We ran harmonic transition-state theory on RPBE//rev-vdW-DF2 on the reaction SiH2Cl2* → SiHCl2* + H* on Si-terminated NiSi2(111) precovered with 15.6 Si per nm² (1.15 nm² cell) (remark: the reactant is unbound in this method, so this means little) and found that its log₁₀ of the forward rate constant kf (s⁻¹) at 200 °C is 2.8, its log₁₀ of the forward rate constant kf (s⁻¹) at 300 °C is 4.5 and its log₁₀ of the forward rate constant kf (s⁻¹) at 400 °C is 5.6.